Simulation summary

| compound | space group | method | ρ [g/cm³] | ΔE vs. competing phases [meV atom⁻¹] | E_coh [eV atom⁻¹] |
|---|---|---|---|---|---|
| NaBiS2 | R-3m | r²SCAN+rVV10 | 5.23 | -95 | 3.35 |